transition-state theory on r2SCAN+rVV10 predicts that the reaction Si-O + HF → Si-F + H-O of one molecule with one Si-O bond in organosilicate glass (SiCOH) with one methyl group to each Si (modelled as Si22C22O33H66) (at one 1.64 Å bond picked for a low transition state, with the attacked Si bonded to 2 O and 2 C, and the leaving O to 2 Si at an angle of 137° to the bond) (remark: not checked against measurements; the glass is a bond-switching model; may be several orders of magnitude too high; the highest of 2 saddles; no tunnelling or back reaction) has a decadic logarithm of the rate coefficient in s⁻¹ for a molecule in the site neighbouring the bond at 25 °C of -5.6 and a log10(r/s⁻¹) for the per-bond rate r at 25 °C and an equilibrium gas pressure of 1 bar of -5.7.
r2SCAN+rVV10 gives a Hf atom (in Br3Hf; bonded to 3 Br, and to 3 O of the surface) of the adsorbed product of the step O-H* + HfBr4 → O-HfBr3* + HBr on hydroxylated α-Al2O3(0001), with 15.3 bridging OH per nm² (coverage 0.73 per nm²) (remark: the product may have lower forms) a minimum bond distance r_min(Hf–Br) of 2.56 Å, a maximum bond distance r_max(Hf–Br) of 2.61 Å, a shortest adsorbate–surface Hf–O distance of 1.97 Å, a Hf-O bond length to surface (max) of 2.24 Å and a vertical distance above the highest heavy atom of the adsorbate-free surface of 1.6 Å.